Q: What does DFT-r2SCAN give for an O atom (bonded to 2 In and 2 Zn at 2.04 to 2.21 Å) in low-density non-crystalline InGaZnO4 (mass density 5.53 g/cm³) (defect-free, melt-quenched sample 2) (remark: such values missed their lab check; a learned potential made the glass)?
A: The C_Q(¹⁷O) is 0.91 MHz and the η (EFG) is 0.58.